We ran r2SCAN meta-GGA on In5AlP6 (space group Cm) (+3% uniaxial strain along [001]) and found that its mean electron mass is 0.10 m_e.
We ran DFT (PBE) on Al4As3PO16 (space group I-4) (ε_[001] = -3%, uniaxial) and found that its mean electron mass is 0.65 m_e.
We ran GLLB-SC on ordered Ga0.5Al0.5P (space group R3m) (keeping the GaAlAs2 lattice) and found that its mean electron mass is 0.13 m_e.
When ordered Hf0.5Zr0.5GeO4 (space group I-4) (+3% (100) biaxial strain, out-of-plane dimension fixed) is calculated with DFT (PBE), the mean electron mass is 0.76 m_e.
When Na3Li3Sb2 (space group P3m1) is calculated with revPBE, the mean electron mass is 0.13 m_e.
We ran DFT-LDA on ordered Hf0.5Ti0.5I4 (space group P2) (remark: doubtful) and found that its mean electron mass is 2.05 m_e.
We ran DFT (PBEsol) on MoCrO6 (space group Amm2) (under biaxial strain of +1.5% in the (001) plane) and found that its mean electron mass is 1.10 m_e.
We ran PBE+D3(BJ) on ordered Zr0.5Ti0.5NBr (space group Pmm2) (remark: doubtful) and found that its mean electron mass is 0.44 m_e.
When ordered Hf0.5Zr0.5O2 (space group Pc) is calculated with DFT (PBE), the mean electron mass is 2.03 m_e.
When ordered Ge2.5Si0.5N4 (space group F-43m) is calculated with r2SCAN meta-GGA, the mean electron mass is 0.36 m_e.
When AlN (space group P63/mmc) is calculated with LDA (VWN), the mean electron mass is 0.30 m_e.
We ran r2SCAN meta-GGA on orthorhombic CsPbBr3 (space group Pnma) and found that its mean electron mass is 0.71 m_e.
We ran rev-vdW-DF2 on WMo3Se8 (space group Pmm2) (-1.5% biaxial strain in the (010) plane) (remark: doubtful) and found that its mean electron mass is 0.58 m_e.
When h-BN (space group P63/mmc) (-0.5% biaxial strain in the (0001) plane) is calculated with rev-vdW-DF2, the mean electron mass is 0.52 m_e.
We ran DFT-LDA on Mg5HgS6 (space group P3m1) and found that its mean electron mass is 0.19 m_e.
When MgSO4 (space group Cmcm) is calculated with DFT (PBE), the mean electron mass is 0.50 m_e.